Calculated properties

Task: estimate the HSE06 hybrid DFT result for the monoclinic Lu₅O₁₂Ru₂(001) surface (space group C2/m) (half a plane of Ru termination above 2 O, from the bulk band edges).
Answer: surface electron affinity 5.7 eV